DFT results

With DFT (PBE), we obtain for KBiZr2O6 (#25) (P = 10 GPa) a maximum distance from O to its first-shell neighbors of 2.363 Å and a relative change in volume ΔV/V0 of -6.845 %.

With DFT (PBE), we obtain for monoclinic InGaO3 (C2/m) (at 2.5 GPa) a maximum distance from O to its first-shell neighbors of 1.887 Å and a relative change in volume ΔV/V0 of -1.848 %.

Calculations on aluminum niobate (#14) (P = 3 GPa) with DFT (PBEsol) yield a maximum distance from O to its first-shell neighbors of 2.023 Å and a relative change in volume ΔV/V0 of -1.163 %.

Calculations on ordered AgGa0.5Al0.5O2 (#12) (P = 20 GPa) with DFT (PBEsol) yield a maximum distance from O to its first-shell neighbors of 1.949 Å and a relative change in volume ΔV/V0 of -9.964 %.

With DFT (PBEsol), we obtain for Y2ZrO5 (#62) (+2% uniaxial strain parallel to [001]) a maximum distance from O to its first-shell neighbors of 2.389 Å and a ⟨ε⊥⟩ of -0.513 %.

With DFT (PBEsol), we obtain for In2GeSiO7 (#8) (-1.5% uniaxial strain parallel to [100]) a maximum distance from O to its first-shell neighbors of 1.766 Å and a ⟨ε⊥⟩ of 0.500 %.

With DFT (LDA), we obtain for CuIn2Al3O8 (#8) (under biaxial strain of -1% in the (001) plane) a maximum distance from O to its first-shell neighbors of 2.097 Å and a perpendicular strain ε⊥ along the (001) normal of 1.114 %.

With DFT (PBE), we obtain for sodium ferrite (#12) (under biaxial strain of +1.5% in the (001) plane) a maximum distance from O to its first-shell neighbors of 2.124 Å and a perpendicular strain ε⊥ along the (001) normal of -0.800 %.

Calculations on IrMoO5 (#38) (under biaxial strain of +1.5% in the (001) plane) with DFT (PBE) yield a maximum distance from O to its first-shell neighbors of 2.062 Å and a perpendicular strain ε⊥ along the (001) normal of -0.584 %.

With DFT (PBE), we obtain for tantala (#65) (under biaxial strain of +3% in the (001) plane) a maximum distance from O to its first-shell neighbors of 2.304 Å and a perpendicular strain ε⊥ along the (001) normal of -0.322 %.

With DFT (PBE), we obtain for Mg5ZnO6 (#12) (under biaxial strain of +2% in the (001) plane) a maximum distance from O to its first-shell neighbors of 2.211 Å and a perpendicular strain ε⊥ along the (001) normal of -1.195 %.

With DFT (PBEsol), we obtain for ordered Ba0.5Sr0.5ZrO3 (#25) (+3% uniaxial strain parallel to [001]) a maximum distance from O to its first-shell neighbors of 2.275 Å and a ⟨ε⊥⟩ of -0.736 %.